Computed values

- MgHfN2 (space group I41/amd, #141): r²SCAN volume 11 Å³ per atom
- HfGeSe3 (space group Pnma, #62): r²SCAN+rVV10 volume 26 Å³ per atom
- TmPaTc2 (space group Fm-3m, #225): r²SCAN volume 19 Å³ per atom
- Ni3PdGe4 (space group P21/m), (10-2) surface, no spin: r²SCAN surface energy γ 1.4 J/m2
- BiScSe3 (space group P21/m, #11): r²SCAN+rVV10 net magnetization 0.0 μB per atom
- Nb3AsSe3 (space group P63/m): r²SCAN incompressibility 84 GPa
- NaSn(HPO4)F (space group Pnma, #62): r²SCAN+rVV10 density 3.74 g cm⁻³, energy relative to the most stable decomposition products -15 meV per atom, atomisation energy per atom 4.69 eV/atom
- V4GaN2 (space group Cmcm, #63): HSE06 theoretical electronic band gap 0.0 eV
- LiVSiO4 (space group Pnma, #62): r²SCAN+U theoretical direct gap Eg^dir 1.43 eV
- vacancy-ordered double perovskite cesium hexaiodohafnate: r²SCAN density 4.86 g cm⁻³, energy relative to the most stable decomposition products -69 meV per atom, atomisation energy per atom 3.16 eV/atom
- GdPdCu4 (space group F-43m), (110) surface: r²SCAN surface energy γ 1.6 J/m2
- Cs2CoSiO4 (space group Cmc21, #36): r²SCAN+U (on a learned potential's structures, which DFT didn't relax again where its forces were small, with any size correction from that potential's own relaxations) diffusion barrier of interstitial copper along the most favourable path 0.745 eV
- TiSn2O4 (space group P42/mbc, #135): HSE06 (on a learned potential's structures, which DFT didn't relax again where its forces were small, with any size correction from that potential's own relaxations, and in HSE06's lattice) (remark: here with no correction for the supercell's size) HSE06-calculated migration energy Em of Cu_i along the easiest route 0.64 eV
- full-Heusler Co2FeSn, (1 1 0) surface, slab: large: learned potential, on a structure that it relaxed and DFT didn't E_ads(H) from an ML potential on its own relaxed geometry without DFT relaxation -0.69 eV, E_ads(Cl) from an ML potential on its own relaxed geometry without DFT relaxation -1.74 eV, E_ads(H) − E_ads(Cl) from an MLIP (MLIP-relaxed structure, no DFT relaxation) 1.05 eV
- SrCaLaBiO6 (space group Pc, #7): G0W0@r²SCAN (with r²SCAN's spin-orbit coupling added) theoretical G0W0+SOC direct–fundamental gap difference 0.20 eV
- La3BiO (space group Pm-3m), (111) surface: r²SCAN+rVV10 surface energy γ 1.0 J/m2
- Bi3O2F5 (space group Pnma, #62): r²SCAN volume 15 Å³ per atom
- ErFeB (space group P4/nmm, #129): r²SCAN+rVV10 (remark: 4f moments left out; the magnetic order is undecided) net magnetization 0.0 μB per atom
- ordered ZnTe0.8S0.2 (space group Imm2, #44): r²SCAN r2SCAN electronic dielectric constant 7.48
- Ag8Zn4Sc3MoF28 (space group Pm, #6), (1 0 -1) surface: r²SCAN (remark: may be polar) surface energy γ 0.5 J/m2
- Bi2In2Te5 (space group P-3m1, #164): rev-vdW-DF2 formation energy from the elements -0.2 eV/atom
- Re3B (space group C2/m), no spin: r²SCAN formation energy from the elements -0.2 eV/atom
- Ti6IrGa (space group Pm-3, #200), (2 1 0) surface: RPBE H adsorption energy (RPBE) -0.998 eV
- beta-magnesium molybdate: r²SCAN density 3.82 g cm⁻³, energy relative to the most stable decomposition products -45 meV per atom, atomisation energy per atom 5.60 eV/atom
- Mg2ZnS3 (space group Cmc21): HSE06 theoretical direct gap Eg^dir 4.21 eV
- LaPt2Si2 (space group P4/nmm, #129), (1 0 1) surface: r²SCAN surface energy γ 1.4 J/m2
- SrPd5 (space group P6/mmm, #191): GGA-PBEsol shear modulus of elasticity 56 GPa, elastic modulus (E) 148 GPa
- K2NiF4-type dibarium stannate: the study of doping limits (r²SCAN, against HSE06's band edges) n-type dopability limit below the conduction-band minimum (CBM) 0.04 eV, p-type doping limit relative to the valence band maximum 0.82 eV, min(n-type doping limit below CBM, p-type doping limit above VBM) 0.04 eV
- Zr5Ti7O24 (space group Pc, #7), Co interstitial: the study of a defect (r²SCAN, against HSE06's band edges) defect formation energy (DFE) with EF at the center of the band gap, under defect-favoring growth conditions -0.35 eV, interstitial formation energy at mid-gap (elemental reference) -0.35 eV
- Y2O2(O2) (space group C2/m, #12): DD-RSH-CAM with spin-orbit coupling offset of the lowest direct gap above the band gap calculated with DD-RSH-CAM 0.13 eV
- Cs12BiHg12Sb11Se36 (space group Cm, #8), (1 1 -1) surface: r²SCAN (remark: perhaps lowered by a distortion) surface energy γ 0.1 J/m2
- Hf3SnO8 (space group P-1, #2): r²SCAN formation energy from the elements -3.3 eV/atom